{"compound": "amorphous phase of Zn2SiO4", "system": "reaction Zn-O + NH3 → Zn-NH2 + H-O of one molecule with one Zn-O bond, at one 2.01 Å bond picked for a low transition state and for a low product, with the attacked Zn bonded to 4 O, and the leaving O to 1 Si and 2 Zn at angles of 94° and 143° to the bond, in the product", "method": "r²SCAN+rVV10", "remark": "a learned potential made the glass; other bonds change too", "net Bader charge of the zinc atom under attack [e]": 1.26, "Bader charge on the leaving O atom [e]": -1.46, "Bader charge of the nitrogen from the molecule [e]": -1.31, "Bader effective charge of the H atom that undergoes transfer [e]": 0.67}